When SrPd₅ (space group P6/mmm) is calculated with r²SCAN, the bare plasma frequency ωpl is 4.51 eV, the square root of the mean-square Fermi velocity is 4.05 ×10⁵ m/s, the product of electrical resistivity ρ and carrier mean free path λ is 10.6 ×10⁻¹⁶ Ω m², the minimum plasma frequency is 4.13 eV, the maximum plasma frequency is 5.18 eV and the resistivity–mean free path product along the best axis is 7.45 ×10⁻¹⁶ Ω m². We ran r²SCAN on Hf3Ag (space group Pm-3n) and found that its bare plasma frequency ωpl is 4.06 eV, its square root of the mean-square Fermi velocity is 3.74 ×10⁵ m/s and its product of electrical resistivity ρ and carrier mean free path λ is 12.1 ×10⁻¹⁶ Ω m². When Hf₂BC (space group Cmcm) is calculated with r²SCAN, the bare plasma frequency ωpl is 4.07 eV, the square root of the mean-square Fermi velocity is 5.44 ×10⁵ m/s, the product of electrical resistivity ρ and carrier mean free path λ is 16.7 ×10⁻¹⁶ Ω m², the minimum plasma frequency is 3.23 eV, the maximum plasma frequency is 5.09 eV and the resistivity–mean free path product along the best axis is 10.9 ×10⁻¹⁶ Ω m². When Ba₂SrSb₂ (space group P4/mbm) is calculated with r²SCAN+rVV10, the bare plasma frequency ωpl is 0.60 eV, the square root of the mean-square Fermi velocity is 2.95 ×10⁵ m/s, the product of electrical resistivity ρ and carrier mean free path λ is 426 ×10⁻¹⁶ Ω m², the minimum plasma frequency is 0.37 eV, the maximum plasma frequency is 0.90 eV and the resistivity–mean free path product along the best axis is 205 ×10⁻¹⁶ Ω m². When Pt₂TiSi (space group Cmcm) is calculated with r²SCAN, the bare plasma frequency ωpl is 3.30 eV, the square root of the mean-square Fermi velocity is 3.55 ×10⁵ m/s, the product of electrical resistivity ρ and carrier mean free path λ is 17.4 ×10⁻¹⁶ Ω m², the minimum plasma frequency is 2.49 eV, the maximum plasma frequency is 3.98 eV and the resistivity–mean free path product along the best axis is 11.8 ×10⁻¹⁶ Ω m². We ran r²SCAN on Ca₈Cu₂Zn (space group Cm) and found that its bare plasma frequency ωpl is 2.31 eV, its square root of the mean-square Fermi velocity is 3.01 ×10⁵ m/s, its product of electrical resistivity ρ and carrier mean free path λ is 30.2 ×10⁻¹⁶ Ω m², its minimum plasma frequency is 2.00 eV, its maximum plasma frequency is 2.60 eV and its resistivity–mean free path product along the best axis is 25.2 ×10⁻¹⁶ Ω m². When Sr₂Cu₂Au (space group C2/m) is calculated with r²SCAN, the bare plasma frequency ωpl is 3.42 eV, the square root of the mean-square Fermi velocity is 5.12 ×10⁵ m/s, the product of electrical resistivity ρ and carrier mean free path λ is 23.6 ×10⁻¹⁶ Ω m², the minimum plasma frequency is 3.18 eV, the maximum plasma frequency is 3.70 eV and the resistivity–mean free path product along the best axis is 21.0 ×10⁻¹⁶ Ω m². When PdAu₆In (space group P6̄m2) is calculated with r²SCAN, the bare plasma frequency ωpl is 6.70 eV, the square root of the mean-square Fermi velocity is 9.89 ×10⁵ m/s, the product of electrical resistivity ρ and carrier mean free path λ is 11.2 ×10⁻¹⁶ Ω m², the minimum plasma frequency is 6.46 eV, the maximum plasma frequency is 7.15 eV and the resistivity–mean free path product along the best axis is 10.3 ×10⁻¹⁶ Ω m². We ran r²SCAN on CrMnRu₄Ga₂ (space group P4/mmm) and found that its bare plasma frequency ωpl is 2.55 eV, its square root of the mean-square Fermi velocity is 2.05 ×10⁵ m/s, its product of electrical resistivity ρ and carrier mean free path λ is 18.4 ×10⁻¹⁶ Ω m², its minimum plasma frequency is 2.42 eV, its maximum plasma frequency is 2.79 eV and its resistivity–mean free path product along the best axis is 16.0 ×10⁻¹⁶ Ω m². When BaCoGa₆ (space group P4/mmm) is calculated with r²SCAN, the bare plasma frequency ωpl is 3.77 eV, the square root of the mean-square Fermi velocity is 5.91 ×10⁵ m/s, the product of electrical resistivity ρ and carrier mean free path λ is 22.8 ×10⁻¹⁶ Ω m², the minimum plasma frequency is 3.12 eV, the maximum plasma frequency is 4.05 eV and the resistivity–mean free path product along the best axis is 20.3 ×10⁻¹⁶ Ω m². We ran r²SCAN on ScHf₂Co₃ (space group P3̄m1) and found that its bare plasma frequency ωpl is 4.22 eV, its square root of the mean-square Fermi velocity is 5.22 ×10⁵ m/s, its product of electrical resistivity ρ and carrier mean free path λ is 15.0 ×10⁻¹⁶ Ω m², its minimum plasma frequency is 4.01 eV, its maximum plasma frequency is 4.33 eV and its resistivity–mean free path product along the best axis is 14.3 ×10⁻¹⁶ Ω m². We ran r²SCAN on La₃PdAu₃ (space group Imm2) and found that its bare plasma frequency ωpl is 3.37 eV, its square root of the mean-square Fermi velocity is 3.91 ×10⁵ m/s, its product of electrical resistivity ρ and carrier mean free path λ is 18.2 ×10⁻¹⁶ Ω m², its minimum plasma frequency is 2.85 eV, its maximum plasma frequency is 3.78 eV and its resistivity–mean free path product along the best axis is 14.5 ×10⁻¹⁶ Ω m².